First-principles data

compound  space group  system  functional  remark  result
orthorhombic ZnGeN2  Pna21  (0 1 0) surface plane, d_slab = 16.0 Å  GGA-PBEsol  -  IP 6.04 eV
WNbSe2Te2  P3m1  P_Se (next to 3 Nb), 1-in-8 replacement  rev-vdW-DF2  -  electronic DOS in a window of about ±0.4 eV centered on the Fermi energy 0.431 states/eV per atom
Cd2SSe  P3m1  Au substituting for Cd (next to 3 S and 1 Se), 1 in 18  PBE0  -  calculated largest spacing between adjacent energy levels near the Fermi level 1.044 eV; calculated HOMO-LUMO gap 1.037 eV; net spin magnetic moment per cell 1 Bohr magnetons; maximum local spin moment 0.223 Bohr magnetons
ordered Hf0.5Ti0.5IrSi2  Pm  Pt_Ir (site 1 of 2), 1-in-8 replacement  r²SCAN  -  electronic DOS in a window of about ±0.4 eV centered on the Fermi energy 0.449 states/eV per atom
Sb2OTe2  C2/m  freestanding sheet, layer number N = 1  PBE+D3  -  EA 3.22 eV
Ti2PbBaO6  P4mm  -  GGA-PBE  -  V/N 14.3 Å³ per atom
ordered Al0.25In0.25Ga0.5P0.75As0.25  Pm  -  GGA-PBE  -  hole effective mass mh* harmonically averaged over directions 0.172 m_0; ΔE_mix vs. Amm2 In2Ga2P3As and Amm2 Al2Ga2P3As 11.49 meV/atom
Al3PAsSb  Cm  (010) surface, 8.2 Å film  GGA-PBEsol  -  EA 4.35 eV
rock-salt NiH  -  (1 1 0) surface plane, d_slab = 15.8 Å  GGA-PBE  -  specific surface energy 1.57 J/m^2
TiSi  Cmmm  (0 1 0) surface plane, d_slab = 6.2 Å  GGA-PBEsol  -  specific surface energy 1.35 J/m^2
GaBAl4N6  Cm  -  PBE0@PBE  -  calculated band gap 5.74 eV
PtK2S2  Immm  -  HSE06@PBE  -  calculated lowest direct bandgap 3.145 eV
MgAuCa6  C2/m  (1 0 0) surface plane, d_slab = 11.8 Å  GGA-PBE  -  mean nearest-neighbour distance 3.002 Å; film thickness t from the outermost nuclear positions 10.97 Å; minimum distance between any two atoms 2.740 Å
Pd3Ir2  Immm  (0 0 1) surface plane, d_slab = 13.6 Å  GGA-PBEsol  -  E_vac − EF 4.99 eV
SnHfS4  C2/m  freestanding sheet, layer number N = 1  PBE+D3(BJ)  -  E_f -0.99 eV per atom
InTe  I4/mcm  (1 0 1) surface plane, d_slab = 5.4 Å  GGA-PBEsol  -  EA 4.13 eV
HfSn2GeN4  Cm  -  PW91  doubtful: it includes the strain energy of another functional's geometry  E_f -0.29 eV per atom
AgAl4  C2/m  (100) surface, 8.2 Å film  GGA-PBEsol  -  specific surface energy 1.01 J/m^2
Pt6FeMn  Fm-3m  -  DFT-LDA  not the ground state; doubtful: it includes the strain energy of another functional's geometry  E_f -0.17 eV per atom
fcc Ac  -  (1 1 0) surface plane, d_slab = 7.8 Å  GGA-PBEsol  doubtful  electronic DOS in a window of about ±0.2 eV centered on the Fermi energy 1.677 states/eV per atom
Ni6GeSi5  Pm  -  GGA-PBE  -  electronic DOS in a window of about ±0.4 eV centered on the Fermi energy 0.296 states/eV per atom
otavite (CdCO3)  -  B_C, 25% B-doped  r²SCAN  -  maximum local spin moment 0.237 Bohr magnetons
TaWS2Se2  P3m1  neutral Ta-on-W antisite, 24-atom cell, from the pure elements  PBE+D3(BJ)  -  formation energy E_f -0.76 eV
AuCoSi2  Pmn21  (1 0 0) surface plane, d_slab = 7.0 Å  GGA-PBEsol  -  electronic DOS in a window of about ±0.2 eV centered on the Fermi energy 0.446 states/eV per atom
Pb2TiSnO6  Amm2  (010) surface, 4.0 Å film  GGA-PBE  -  IP 5.15 eV
ordered W0.25Mo0.75Se2  P-6m2  Sn_Mo (site 1 of 2), 1-in-9 replacement  r2SCAN+D3(BJ)  doubtful: the moment doesn't fit the electron count, so bands are partly filled on this k-mesh  net spin magnetic moment per cell 0.872 Bohr magnetons; maximum local spin moment 0.316 Bohr magnetons
HfZrO4  Cmmm  neutral O vacancy (next to 2 Hf and 1 Zr), 24-atom cell, from the pure elements  MACE-MPA-0+D3(BJ) (machine-learned potential)  -  formation energy E_f 6.33 eV
ordered SnS1.5Se0.5  Pm  freestanding sheet, thickness of 3 layers  PBEsol+D3(BJ)  doubtful  IP 6.12 eV
L12 PtPd3  Pm-3m  -  GGA-PBEsol  -  crystal density 14.61 g cm⁻³; mean nearest-neighbour distance 2.744 Å; unit-cell parameter a 3.881 Å; average distance from Pd to its 12 nearest neighbors 2.744 Å; average distance from Pt to its 12 nearest neighbors 2.744 Å
Al3Co  P4/mmm  Au_Co, 1-in-8 replacement  GGA-PBEsol  -  substitution energy 0.89 eV
alpha-AlNaO2  -  Ga_Al, 1-in-16 replacement  HSEsol  -  calculated largest spacing between adjacent energy levels near the Fermi level 6.530 eV; calculated HOMO-LUMO gap 6.530 eV
Ti7Hf2  Amm2  (0 1 0) surface plane, d_slab = 20.4 Å  GGA-PBE  -  E_vac − EF 4.33 eV